interstitial H near the interface of amorphous HfO2 on amorphous InGa3Zn2O8, 0.9 Å into the amorphous InGa3Zn2O8 from interface 1, bonded to 1 O at charge +1, bonded to 1 O at charge -1
functional: TASK
remark: one site in one model; a metastable level in HSE06; the glass itself may hold the carrier; includes a wider rearrangement of the stack; the H stays a proton, with its electrons on the stack's own atoms; the same calculation in HSE06 missed its lab check
(0/-1) charge transition level above the a-InGa₃Zn₂O₈ VBM: 2.07 eV

oxygen vacancy near the a-Al₂O₃/a-InGa₃Zn₂O₈ interface, 4.9 Å from interface 1 on the amorphous InGa₃Zn₂O₈ side
functional: TASK
remark: one site in one model; a metastable level in HSE06; the glass itself may hold the carrier; a lower structure may be missing; the same calculation in HSE06 missed its lab check
(+2/+1) charge transition level above the a-InGa₃Zn₂O₈ VBM: 2.07 eV